First-principles data

compound; symmetry; system; functional; remark; energy of substitution [eV]
GaAl₃O₆ (gallium aluminum oxide); Cm, #8; N_O center (site 1 of 6), on 1 of 18 sublattice sites; LDA; doubtful: it includes the strain energy of another functional's geometry; 5.03